Calculated properties

r²SCAN predicts that monoclinic Ba2YInAg2S2Se4 [C2/m, No. 12] (remark: doubtful: the cell and its end members may not have kept one structure) has a ΔH_mix relative to BaYAgSSe2 (Cmcm) and BaInAgSSe2 (Cmcm) of 1.270 meV atom⁻¹.